Computed values

| formula | space group | theory | remark | CdHg₄Se₂Te₃–CdHg₄S₂Te₃ mixing energy (R3m endmembers as reference) [meV/atom] |
|---|---|---|---|---|
| Cd₂Hg₈Se₃STe₆ | Pm | DFT-HSE06 | doubtful: it includes the strain energy of another functional's geometry | 0.701 |